Computed values

Within PET-MAD (a learned potential), the Mo Σ9(221) grain boundary with a vacancy at the loose site is found to have a segregation energy normalised per defect of -0.0949 eV, a γGB of 3.38 J/m² and an excess volume of 0.737 Å.